Simulation summary

Task: estimate the HSE06-D3(BJ) on r2SCAN+rVV10 geometries result for parallel (P) GaSe-type AlSe on SnS$_2$, stacked AbC AbbA from bottom to top (site order bottom to top, uppercase = anion, coherently strained layers) (remark: not checked against measurements).
Answer: dipole potential step (upper vacuum relative to lower vacuum) 58.3 mV

Q: What does r2SCAN+rVV10 give for anatase TiO$_2$(001) bearing 4.7 terminal OH groups per nm², after uptake of 4.7 HF per nm² (1.28 nm^2 surface supercell) (remark: a rebuilt layer, which a real surface needn't reach)?
A: The average Bader charge on added F atoms coordinated to 2 Ti is -0.74 e and the mean length of the F-Ti bonds formed by added F with Ti coordination number 2 is 1.993 Å.

Task: estimate the DD-PBE0 on r2SCAN geometries result for Sn_i in Si-rich a-SiN:H with 13 at.% H (charge state 0, ground-state site in each structural model, averaged over models) (remark: not checked against measurements; the glass is a bond-switching model).
Answer: solution energy relative to a free Sn atom -1.33 eV

Q: What does HSE06 give for interstitial Ti in InAl3P4 (P-43m) (an ordered alloy) (remark: a lower state may be missing; this method missed its lab check on levels)?
A: The zero-phonon line for electron capture in charge state +2 is 1.44 eV, the structural relaxation energy after a defect of charge +2 captures an electron is 0.16 eV, the mean energy of the phonons coupled to electron capture by a center of charge +2 is 41 meV, the lower bound to the Huang-Rhys S factor for electron capture at a centre in charge state +2 is 3.8, the classical barrier for electron capture by multiphonon emission at a center of charge +2 is 2.60 eV and the PL band maximum ħω_max for radiative capture of a CBM electron in charge state +2 is 1.28 eV.